Task: estimate the DFT-HSE06 result for S on C's site next to vanadium (V, which isn't a vacancy) on Si's site in 4H-SiC [P63mc] (4H polytype, charge 0, spin 3/2, on the quasi-cubic site of C and the quasi-cubic site of Si, about Cs symmetry, nucleus: Si with 4 C at 1.82 to 1.91 Å, 3.14 Å from the atom with the most spin, mean of 2 alike) (remark: the isotropic part lacks core polarization).
Answer: eigenvalue of A(²⁹Si) closest to zero -24.9 MHz, median-magnitude eigenvalue of A(²⁹Si) -25.1 MHz and largest-magnitude principal value of the ²⁹Si hyperfine tensor -27.4 MHz